ZrSiSb2 (Amm2); SCAN (remark: doubtful: it includes the strain energy of another functional's geometry); formation energy: -0.4 eV per atom
VSr3O4 (P2/c); HISS; magnetic moment: 0.0 μB per atom